formula	space group	case	theory	remark	result
lanthanum nickel borocarbide	I4/mmm, No. 139	crystal structure from r2SCAN	HSE06 + Boltzmann transport with a constant relaxation time	the same calculation in r2SCAN missed its lab check on Hall coefficients for a constant mean free path; a component's sign depends on the scattering that is assumed	ordinary Hall coefficient for B ∥ a and ω_cτ ≪ 1 at 295 K (R_H < 0 for electrons) -0.667 ×10⁻¹⁰ m³/C; initial slope dρ_H/dB of the ordinary Hall resistivity at 295 K for B ∥ c (negative if electron-like) -0.320 ×10⁻¹⁰ m³/C; ordinary ⟨R_H⟩ (295 K, B → 0, orientation average) -0.552 ×10⁻¹⁰ m³/C
C54 TiSi2	Fddd	Rh on Ti's site	RPBE	not checked against measurements	trace of the relaxation volume tensor -3.9 Å^3; slope of the defect formation energy versus biaxial strain in the (001) plane (tensile positive) 56 meV/%; strain derivative of the defect formation energy under uniaxial tension along [100] 41 meV/%
amorphous In-Ga-Zn oxide (In:Ga:Zn = 2:1:1)	-	In atom (with a share of the trapped electrons; neighbours O at 2.16, 2.18, 2.22 and 2.26 Å; nearest metal In at 2.80 Å; 3.87 Å from the defect) at interstitial H (charge -1; as a hydroxyl; nearest metals In at 2.6 Å, In at 2.7 Å, Zn at 2.8 Å, Ga at 2.8 Å and Zn at 3.2 Å)	r2SCAN	such values missed their lab check, which had only other elements; a learned potential made the glass; it may ionize in a larger cell; metals trap two of the electrons, and in HSE06 such forms are almost never as stable as charge +1	¹¹⁵In quadrupole coupling C_Q (eQV_zz/h) -284 MHz; η_Q 0.84
the reaction WBr5* + Si* → WBr4* + SiBr* on Si-terminated tetragonal WSi2(112)	-	-	optB88-vdW//rev-vdW-DF2	this method puts whole depositions too far uphill; the surface itself rearranges	Δ_rE for separately adsorbed species -0.13 eV